Calculated properties

ωB97M-V/SMD//B3LYP-D4 gives the Si–Ge bond-breaking reaction of the SiGe model cluster SiH2(GeH3)-GeH3 with HO2⁻ (O–O bond retained) in water (3 further explicit waters, etchant at 1 mol/L, associative path) (remark: this method missed its lab check; the change with temperature is unreliable; ωB97M-V's barriers for Ge and SiGe are far above those from measured etch rates) an activation free energy at 80 °C (largest rise from the reactants or any earlier minimum) of 45.5 kJ/mol and a log10 k (Eyring, per bond, k in s⁻¹, 80 °C, 1 M etchant) of 6.1.
r2SCAN + a Boltzmann size-effect model predicts that LuPd2Si2 in I4/mmm ((110) top surface, current in that plane and perpendicular to [1-11], single crystal with fully diffuse surfaces) (remark: not checked against measurements; its bulk resistivity comes from a calculation that missed its lab check) has a 295 K resistivity of a square nanowire, 5 nm × 5 nm cross-section of 45.3 μΩ-cm, a 295 K resistivity of a square nanowire, 10 nm × 10 nm cross-section of 31.9 μΩ-cm and a 295 K resistivity of a square nanowire, 20 nm × 20 nm cross-section of 25.2 μΩ-cm.
r2SCAN molecular dynamics gives one impact of a neutral 35 eV Ar atom on Si(100)-(2×1), with one F on each dimer atom (incident along the normal, aimed at a point 0.1 Å from the highest Si atom, on a line that passes 0.59 Å from F 1.5 Å above the top and 0.10 Å from Si at the top, slab at 0 K, depths below the host's highest atom, negative above it) (remark: one trajectory, not a mean) a lattice kinetic energy of the slab at time 1 fs of 0.00 eV, a lattice kinetic energy of the slab at time 6 fs of 0.00 eV, a lattice kinetic energy of the slab at time 11 fs of 0.05 eV, a lattice kinetic energy of the slab at time 16.4 fs of 2.48 eV, a lattice kinetic energy of the slab at time 19 fs of 7.24 eV and a lattice kinetic energy of the slab at time 23.9 fs of 19.08 eV.
HSE06-D3(BJ)//r2SCAN+rVV10 gives the reaction N-H* + Si2Cl6 → N-SiCl3* + SiHCl3 on amorphous Si3N4 with 4.3 NH2 and 4.3 NH per nm² (1.16 nm² cell) (remark: r2SCAN+rVV10 missed its lab check on barriers; a higher saddle may lie on the way; includes a surface proton's move; its edge-sharing tetrahedra may be unusually reactive; one patch of a glass that a learned potential made; the slab has a lower form) an E_a from the adsorbed state of 0.88 eV.